First-principles data

r²SCAN+rVV10 predicts that a surface Si atom (bonded to 2 Si and Ge, and to O of the adsorbate; 3.5 Å below the adsorbate-free surface's top heavy atom) beside reacted H2O2 (split into 2 × OH (on Si)) on Si0.5Ge0.5(100)-(2×1), with one Cl on each dimer atom (coverage 0.82 per nm²) (remark: one random arrangement of the alloy; other products may be lower) has a d_min(Si–Si) of 2.34 Å, a longest Si–Si bond length of 2.36 Å, a d_Si-Ge of 2.38 Å and a d(Si–O_ads) of 1.70 Å.